DFT results

Crystal, Case, Theory, Remark, Result
α-cristobalite SiO₂(101) surface with a single-silanol density of 4.9 nm⁻², "reaction O-AlMe2* → O-Al(CH2)* + CH4 (hydrogen transfer between ligands; following O-H* + AlMe3 → O-AlMe2* + CH4; the grafted Al is bonded to one O and one OH of the surface), lateral cell area of 1.63 nm²", r2SCAN+rVV10, not checked against measurements; other bonds change too, E_rxn to fully separated products -0.83 eV; energy of reaction to the adsorbed products (desorption not included) -0.97 eV; energy of desorption of the gaseous product 0.14 eV
Nb (niobium metal), "migration of the oxygen interstitial, path: the lowest for long-range travel", GGA-PBEsol, this method makes the host too soft in shear; an unconfirmed saddle; this method missed its lab check, "rate of change of the diffusion barrier with equibiaxial tensile strain in the (110) plane, lowest value over orientations -31 meV/%; biaxial strain sensitivity of the activation energy for migration, (110) plane, tension positive, signed maximum over orientations 16 meV/%; min. dE_m/dε over orientations (uniaxial stress ∥ [100], tensile ε > 0) -27 meV/%; maximum strain derivative of the migration barrier over orientations, uniaxial stress along [100] (tensile strain positive) 24 meV/%"